Calculated properties

1. an O vacancy near the interface of amorphous HfO2 on amorphous InGaZnO4, 2.7 Å into the amorphous InGaZnO4 from interface 1, at a site bonded to 1 Ga + 1 In + 1 Zn: HSE (remark: one site in one model; this method missed its lab check) 115In isotropic hyperfine interaction at the main spin-bearing atom, charge state +1 5188.6 MHz